When Ni2Pd3Cu2Au (space group #99) is calculated with r2SCAN, the enthalpy of formation is -0.05 eV/atom.

We ran r2SCAN+U on KFe5O8 (space group #212) and found that its enthalpy of formation is -1.63 eV/atom.

We ran r2SCAN on Hf3B (space group #31) and found that its enthalpy of formation is -0.39 eV/atom.

We ran r2SCAN+U on FeVO(PO4) (space group C2/c) and found that its enthalpy of formation is -2.33 eV/atom.

When MnHfN2 (space group I41/amd) is calculated with r2SCAN+U, the enthalpy of formation is -1.30 eV/atom.

When IrSi2O6 (space group #2) is calculated with r2SCAN+rVV10, the enthalpy of formation is -2.22 eV/atom.

We ran r2SCAN on LiMnCrS3 (space group #161) and found that its enthalpy of formation is -1.15 eV/atom.

We ran r2SCAN on Mg2TaO4 (space group Pmma) and found that its enthalpy of formation is -2.91 eV/atom.

We ran r2SCAN+rVV10 on In5BiSe (space group P-1) and found that its enthalpy of formation is -0.17 eV/atom.

When CaMo4Au2 (space group R-3m) is calculated with r2SCAN, the enthalpy of formation is -0.07 eV/atom.

When Cu2Mg2O3 (space group P222) (no spin) is calculated with r2SCAN, the enthalpy of formation is -1.86 eV/atom.

When ZnGeSiO5 (space group #4) is calculated with r2SCAN+rVV10, the enthalpy of formation is -2.23 eV/atom.

We ran r2SCAN on Rb2SrBeH6 (space group #2) and found that its enthalpy of formation is -0.42 eV/atom.

We ran r2SCANh on Cs3Bi2Cu3S6 (space group #14) and found that its enthalpy of formation is -0.76 eV/atom.

We ran HSE06 on CsTiS2 (space group #119) and found that its enthalpy of formation is -1.42 eV/atom.

We ran r2SCAN+rVV10 on CuAuTa2Se5 (space group P21/m) (no spin) and found that its enthalpy of formation is -0.65 eV/atom.